DFT results

- Zr-In compound Zr3In (Pmmm): DFT-r2SCAN (remark: without LO-TO splitting) ω_max(Γ) 185 cm-1
- Ba2BiNbO6 (barium bismuth niobium oxide) (C2/m): r2SCAN+D3(BJ)-ATM volume per atom 15.7 Å3/atom